r2SCAN+U predicts that pyroxene SrCoGe₂O₆ has a shear modulus of 51 GPa and a Young's modulus of 133 GPa.

r²SCAN predicts that Y₃Mg₂Cu₃ in P6₃/mcm has a shear modulus of 25 GPa and a Young's modulus of 65 GPa.

r²SCAN predicts that Na2Sr6Ir in Fm-3m has a shear modulus of 7 GPa and a Young's modulus of 18 GPa.

r²SCAN predicts that BaZrTeO₆ in P-31c has a shear modulus of 38 GPa and a Young's modulus of 100 GPa.

r²SCAN predicts that Sc₄ON₃ in Cmmm has a shear modulus of 161 GPa and a Young's modulus of 383 GPa.

r²SCAN predicts that Rb2PdO2 in Immm has a shear modulus of 26 GPa and a Young's modulus of 68 GPa.

r²SCAN gives Rb₂Li₂GeO₄ in P-1 a shear modulus of 24 GPa and a Young's modulus of 62 GPa.

r2SCAN+rVV10 gives Cs₂TiCl₆ in Fm-3m a shear modulus of 8 GPa and a Young's modulus of 21 GPa.

r²SCAN gives Pt4SeS3 in P-4m2 a shear modulus of 32 GPa and a Young's modulus of 90 GPa.

r2SCAN+rVV10 predicts that ScSbTe₃ in Pnma has a shear modulus of 15 GPa and a Young's modulus of 37 GPa.

r²SCAN gives Zr₃Fe₂Si₃ in Cmcm a shear modulus of 95 GPa and a Young's modulus of 234 GPa.

r²SCAN gives CaPtZn₂ in Pnma a shear modulus of 23 GPa and a Young's modulus of 64 GPa.

r²SCAN predicts that La₇Ni₃ in P6₃mc has a shear modulus of 6 GPa and a Young's modulus of 17 GPa.

r²SCAN predicts that calcite-type InBO₃ in R-3c has a shear modulus of 77 GPa and a Young's modulus of 202 GPa.

r2SCAN+rVV10 gives MnGa₂Se₄ in I-4 a shear modulus of 22 GPa and a Young's modulus of 56 GPa.

r²SCAN predicts that Sn(PO₄)F in Pnma has a shear modulus of 42 GPa and a Young's modulus of 105 GPa.